Ba3AgRu2O9 (P63/mmc) was studied in r2SCAN, where its volumetric mass density equals 6.53 g cm⁻³, its decomposition energy ΔE_d (compound minus competing phases) equals 0 meV/atom, its cohesive energy (E_coh) equals 5.03 eV/atom and its density of states at the Fermi energy equals 0.21 per eV per atom. PbSc23Se24S24 (P1, triclinic) was studied in r2SCAN, where its volumetric mass density equals 4.14 g cm⁻³, its cohesive energy (E_coh) equals 4.79 eV/atom and its density of states at the Fermi energy equals 0.114 per eV per atom. Rb2Pd3Se4 (Fmmm) was studied in r2SCAN, where its volumetric mass density equals 5.41 g cm⁻³, its decomposition energy ΔE_d (compound minus competing phases) equals -66 meV/atom and its cohesive energy (E_coh) equals 3.49 eV/atom. Within r2SCAN+rVV10, ordered CdTe0.5Se0.5 (P3m1, trigonal) is found to have a volumetric mass density of 5.70 g cm⁻³, a decomposition energy ΔE_d (compound minus competing phases) of 21 meV/atom and a cohesive energy (E_coh) of 2.57 eV/atom. ZnMo6S14Cl10 (R3m, rhombohedral) was studied in r2SCAN+D4, where its volumetric mass density equals 3.04 g cm⁻³ and its decomposition energy ΔE_d (compound minus competing phases) equals 15 meV/atom. Within r2SCAN, Hg2Ta2O7 (C2/c, monoclinic) is found to have a volumetric mass density of 10.12 g cm⁻³, a decomposition energy ΔE_d (compound minus competing phases) of 27 meV/atom and a cohesive energy (E_coh) of 5.46 eV/atom. Y2WN2 (P4/nmm) was studied in r2SCAN, where its volumetric mass density equals 8.64 g cm⁻³, its decomposition energy ΔE_d (compound minus competing phases) equals 103 meV/atom, its cohesive energy (E_coh) equals 6.62 eV/atom and its density of states at the Fermi energy equals 0.17 per eV per atom. NaScTi6N8 (Fm-3m) was studied in r2SCAN, where its volumetric mass density equals 4.95 g cm⁻³, its decomposition energy ΔE_d (compound minus competing phases) equals 84 meV/atom, its cohesive energy (E_coh) equals 6.19 eV/atom and its density of states at the Fermi energy equals 0.32 per eV per atom. YZnAsO (R-3m, rhombohedral) was studied in r2SCAN, where its volumetric mass density equals 5.85 g cm⁻³, its decomposition energy ΔE_d (compound minus competing phases) equals 10 meV/atom and its cohesive energy (E_coh) equals 4.85 eV/atom. Within r2SCAN, W4NiIr3 (Amm2, orthorhombic) is found to have a volumetric mass density of 19.67 g cm⁻³, a decomposition energy ΔE_d (compound minus competing phases) of 37 meV/atom, a cohesive energy (E_coh) of 7.44 eV/atom and a density of states at the Fermi energy of 0.51 per eV per atom. CdInAsTe (Pmn21, orthorhombic) was studied in r2SCAN+rVV10, where its volumetric mass density equals 5.72 g cm⁻³, its decomposition energy ΔE_d (compound minus competing phases) equals 26 meV/atom and its cohesive energy (E_coh) equals 2.79 eV/atom. Within r2SCAN+rVV10, RbSc13Hf6S32 (P2/m, monoclinic) is found to have a volumetric mass density of 3.81 g cm⁻³ and a cohesive energy (E_coh) of 5.78 eV/atom. Ti2CdN (P63/mmc, hexagonal) was studied in r2SCAN, where its volumetric mass density equals 6.47 g cm⁻³, its decomposition energy ΔE_d (compound minus competing phases) equals -16 meV/atom, its cohesive energy (E_coh) equals 4.92 eV/atom and its density of states at the Fermi energy equals 0.48 per eV per atom. In experiments on EuF2 (Fm-3m), the density is 6.5 g/cm³ (cubic). cubic europium(II) fluoride was studied in r2SCAN, where its volumetric mass density equals 6.44 g cm⁻³, its decomposition energy ΔE_d (compound minus competing phases) equals -78 meV/atom and its cohesive energy (E_coh) equals 5.40 eV/atom. Within r2SCAN, Ba3NiO5 (I4/mcm, tetragonal) is found to have a volumetric mass density of 5.97 g cm⁻³, a decomposition energy ΔE_d (compound minus competing phases) of 73 meV/atom, a cohesive energy (E_coh) of 5.02 eV/atom and a density of states at the Fermi energy of 0.38 per eV per atom. Within r2SCAN, Ca3AsTe (I4/mmm, tetragonal) is found to have a volumetric mass density of 3.65 g cm⁻³, a decomposition energy ΔE_d (compound minus competing phases) of 64 meV/atom, a cohesive energy (E_coh) of 3.68 eV/atom and a density of states at the Fermi energy of 0.09 per eV per atom. Within r2SCAN, YOs3Be2Al6 (P6/mmm, hexagonal) is found to have a volumetric mass density of 8.02 g cm⁻³, a decomposition energy ΔE_d (compound minus competing phases) of 182 meV/atom, a cohesive energy (E_coh) of 5.20 eV/atom and a density of states at the Fermi energy of 0.25 per eV per atom. Cu2Zn7Se8 (Imm2) was studied in r2SCAN, where its volumetric mass density equals 5.42 g cm⁻³, its decomposition energy ΔE_d (compound minus competing phases) equals 73 meV/atom and its cohesive energy (E_coh) equals 2.91 eV/atom. NiV2O6 (C2/m) was studied in r2SCAN+U, where its volumetric mass density equals 4.29 g cm⁻³ and its decomposition energy ΔE_d (compound minus competing phases) equals 11 meV/atom. NiPt3 (P-3m1, trigonal) was studied in r2SCAN, where its volumetric mass density equals 18.49 g cm⁻³, its decomposition energy ΔE_d (compound minus competing phases) equals 9 meV/atom, its cohesive energy (E_coh) equals 5.52 eV/atom and its density of states at the Fermi energy equals 0.63 per eV per atom. Within r2SCAN, NbRh3Pd2 (R3m) is found to have a volumetric mass density of 11.63 g cm⁻³, a decomposition energy ΔE_d (compound minus competing phases) of 34 meV/atom, a cohesive energy (E_coh) of 5.53 eV/atom and a density of states at the Fermi energy of 0.78 per eV per atom. Within r2SCAN, Nd4Si2O7Se3 (I41/amd, tetragonal) is found to have a volumetric mass density of 6.13 g cm⁻³ and a decomposition energy ΔE_d (compound minus competing phases) of -3 meV/atom. Within r2SCAN, TiB3O6 (C2/m, monoclinic) is found to have a volumetric mass density of 2.37 g cm⁻³, a decomposition energy ΔE_d (compound minus competing phases) of 46 meV/atom and a cohesive energy (E_coh) of 6.71 eV/atom. YTiO2N (P212121, orthorhombic) was studied in r2SCAN, where its volumetric mass density equals 5.30 g cm⁻³, its decomposition energy ΔE_d (compound minus competing phases) equals 59 meV/atom and its cohesive energy (E_coh) equals 6.86 eV/atom. Within r2SCAN+rVV10, CsZr2Ti4GaSi9Te2 (P-4m2, tetragonal) is found to have a volumetric mass density of 5.26 g cm⁻³, a decomposition energy ΔE_d (compound minus competing phases) of 47 meV/atom, a cohesive energy (E_coh) of 5.12 eV/atom and a density of states at the Fermi energy of 0.20 per eV per atom. Within r2SCAN, SnGe2Si (P-4m2) is found to have a volumetric mass density of 4.90 g cm⁻³ and a cohesive energy (E_coh) of 3.85 eV/atom. Experiment gives HfC (Fm-3m) a density of 12.76 g/cm³ (cubic, theoretical (fully dense)) and a cohesive energy of 8.05 eV per atom (cubic, atomization energy from thermochemical data at 298 K). rock-salt hafnium carbide was studied in r2SCAN+rVV10, where its volumetric mass density equals 12.74 g cm⁻³, its decomposition energy ΔE_d (compound minus competing phases) equals -85 meV/atom, its cohesive energy (E_coh) equals 8.32 eV/atom and its density of states at the Fermi energy equals 0.12 per eV per atom. ordered Hg0.25Zn0.75S (P-43m, cubic) was studied in r2SCAN+rVV10, where its volumetric mass density equals 5.25 g cm⁻³, its decomposition energy ΔE_d (compound minus competing phases) equals 27 meV/atom and its cohesive energy (E_coh) equals 3.03 eV/atom. Co3PdPt2 (P4/mmm, tetragonal) was studied in r2SCAN, where its volumetric mass density equals 14.02 g cm⁻³, its decomposition energy ΔE_d (compound minus competing phases) equals 46 meV/atom, its cohesive energy (E_coh) equals 5.01 eV/atom and its density of states at the Fermi energy equals 0.70 per eV per atom. LiCu3Zr2O6 (P63/mcm, hexagonal) was studied in r2SCAN, where its volumetric mass density equals 5.06 g cm⁻³, its decomposition energy ΔE_d (compound minus competing phases) equals 61 meV/atom and its cohesive energy (E_coh) equals 5.74 eV/atom. Within HSE06+D3, W4Sb(N2)(N3)23 (P1, triclinic) (non-spin-polarized) is found to have a volumetric mass density of 2.71 g cm⁻³. Y2HgMn4Te4O24 (P-1, triclinic) was studied in r2SCAN+U, where its volumetric mass density equals 5.66 g cm⁻³ and its decomposition energy ΔE_d (compound minus competing phases) equals 1 meV/atom.